- Ti$_{3}$B$_{4}$N (R-3m), spin-orbit: if heavy: phonons alone in r²SCAN, at 300 K phonon-limited resistivity at 300 K 21.59 μΩ cm, mean free path of electrons at 300 K in r2SCAN, with any correction for spin-orbit coupling 6.5 nm
- AgAlBe2O4 (R-3m, #166): r²SCAN net moment 0.00 μB per atom
- GeNb$_{9}$O$_{9}$Cl$_{20}$F (P1): r²SCAN+D4 bulk modulus 22 GPa
- Na$_{6}$Mg$_{3}$CrSi$_{2}$O$_{12}$ (P1): r²SCAN+U largest longitudinal piezoelectric stress coefficient 0.87 C/m², largest longitudinal piezoelectric strain coefficient 13.9 pC/N, largest piezoelectric shear coefficient 20.7 pC/N, hydrostatic piezoelectric coefficient 2.4 pC/N, largest transverse coefficient e31,f of a clamped film 0.99 C/m²
- dicobalt phosphide (Co$_{2}$P) (Pnma), (201) slab: r²SCAN surface energy 2.00 J/m²
- OsSi$_{7}$ (R-3): HSE computed band gap 0.32 eV
- Nb$_{3}$TcSi$_{8}$ (P4/mmm): r²SCAN density 5.89 g/cm³, energy above competing phases 87 meV/atom, cohesive energy 5.68 eV/atom, states at Fermi level 0.19 per eV per atom
- HfZr$_{3}$Cu$_{4}$ (P4mm): r²SCAN volume 17.1 Å³ per atom
- Sn$_{4}$O$_{7}$ (P4$_{2}$/m), gap: G0W0, wavelength: 589, thickness: 500: r²SCAN with independent particles and G0W0's gap, where absorption reaches 1 per μm (remark: by direct transitions alone, 1.61 eV above the indirect gap) photon energy at which absorption reaches 1 per μm 3.24 eV
- Na$_{2}$MgBi$_{2}$ (P4/nmm): r²SCAN+rVV10 energy of formation -0.42 eV per atom
- La$_{8}$Pt$_{3}$Te$_{5}$ (R-3m): r²SCAN energy of formation -1.61 eV per atom
- La2Pd5GaO2 (I4/mmm): r²SCAN shear modulus 26 GPa, Young's modulus 72 GPa
- Sn$_{4}$TeSe$_{3}$ (Pm): r²SCAN+rVV10 density 6.10 g/cm³, energy above competing phases 14 meV/atom, cohesive energy 3.47 eV/atom
- Ni3In2Ga (P6/mmm): r²SCAN shear modulus 60 GPa, Young's modulus 155 GPa
- BaCr2VO6 (C2/m): Boltzmann equation in r²SCAN+U (remark: without scattering by spins) ratio of the lattice thermal conductivity in r2SCAN+U at 300 K in the best direction to that in the worst 2.3, lattice thermal conductivity in r2SCAN+U at 300 K in the worst direction 5.42 W/(m K), mean lattice thermal conductivity at 300 K by the Boltzmann equation in r2SCAN+U 10.09 W/(m K)
- gamma-lithium iron(III) oxide (I4$_{1}$/amd): r²SCAN+U net moment 0.00 μB per atom
- SnSeS (R3m): HSE06+D3 computed least direct gap 1.55 eV, density 5.39 g/cm³, energy above competing phases 21 meV/atom
- BaSi7P10 (P1): r²SCAN density-of-states mass of the electrons 0.52 mₑ, density-of-states mass of the holes 2.48 mₑ, electrons' least distance to the next band, among the states near their edge 0.30 eV, electron mass in the lightest direction 0.23 mₑ, electron mass in the heaviest direction 1.24 mₑ, distance from the electrons' edge to the other spin's 0.00 eV
- chalcopyrite-ordered InGaAs$_{2}$: HSE computed band gap 0.76 eV [experiment: Ga0.5In0.5As (alloy, F-43m): band gap 0.72 eV (polycrystal, 300 K, direct, n = 5e16 to 2.5e18 cm-3, photoconductivity)]
- Sr$_{3}$LaAgMn$_{2}$O$_{9}$ (Cc): r²SCAN+U density 5.98 g/cm³, energy above competing phases 54 meV/atom, states at Fermi level 0.17 per eV per atom
- tristrontium uranate (Sr$_{3}$UO$_{6}$) (P2$_{1}$/c), (110) slab: r²SCAN surface energy 1.00 J/m²
- RbZnAuTe$_{2}$ (Pbcm): HSE net moment 0.00 μB per atom
- AgCu$_{2}$Sc$_{3}$Se$_{6}$ (P31m), temperature: 900, bands: hse06, carriers: electrons, doping: 19: r²SCAN's bands fitted to HSE06's (with spin-orbit coupling) band gap of the bands used, in HSE06 with spin-orbit coupling 1.64 eV
- VRu (P4/nmm): r²SCAN shear modulus 114 GPa, Young's modulus 297 GPa